Computed values

formula	case	theory	remark	molecular adsorption energy (negative if bound) [eV]
aminated m-HfO2(001) slab carrying bridge-bonded NH2 (3.8 nm⁻²) and bridge-bonded OH (3.8 nm⁻²)	MoO2Cl2 adsorbed on a full inhibitor layer of aniline (bound by aniline + NH2* → C6H6N* + NH3; 3.8 per nm²), less one molecule per cell,, surface cell area 1.06 nm²	optB88-vdW//r2SCAN+rVV10	not checked against measurements; the slab has a lower form	-1.39